When ScSbTe (P4/nmm) is calculated with r²SCAN+rVV10, the formation energy is -1.0 eV/atom.
We ran r²SCAN+rVV10 on SrCaGa6 (I-4m2) and found that its formation energy is -0.5 eV/atom.
When NbSCl (P63mc) is calculated with vdW-DF-cx, the formation energy is -1.4 eV/atom.
We ran r²SCAN+rVV10 on CdGa₂HfN₄ (R3m) and found that its formation energy is -0.8 eV/atom.